Formula  Symmetry  Case  Functional  Remark  Work function [eV]
GaS  -  neutral Ga vacancy defect (VGa) in a sheet, calculated in a cell of 36 atoms  DFT-PBE  doubtful  6.31
TiVSi4  Amm2  (010) slab, 5.2-Å-thick slab  DFT-PBE  -  4.50
PtPdGe2  Pmn21  (010) slab, 5.8-Å-thick slab  DFT-PBE  -  4.68
InGaBi2  P-4m2  (001) slab, 14.2-Å-thick slab  DFT-PBEsol  doubtful: the k-mesh, or the interpolation on it, may be too coarse  4.21